{"formula": "PdPtCo2Si2", "sg": "P4mm", "case": "+2.25% uniaxial strain along [110], other dimensions held", "xc": "SCAN", "theoretical VBM–CBM gap [eV]": 0.00}